[DFT-PBEsol] orthorhombic molybdenum hemicarbide, (001) surface plane, 10.4 Å thick: mean distance to the nearest neighbour = 2.070 Å, distance between the film's outermost nuclei = 8.938 Å, shortest distance between two atoms = 2.032 Å
[PBE+D3(BJ)] Sb2S3 [R-3m], sheet, 3 layers: mean distance to the nearest neighbour = 2.707 Å, height between the outermost atoms = 24.65 Å, mean spacing of the layers = 9.078 Å